Computed values

formula, symmetry, case, functional, result
TaIrCo, P63/mmc, -, r²SCAN, volume 13.8 Å³/atom
layered hexagonal MoMgN2, -, "Lu incorporated on the Mg sublattice (Lu_Mg), 1 in 8", HSE, substitution energy 0.55 eV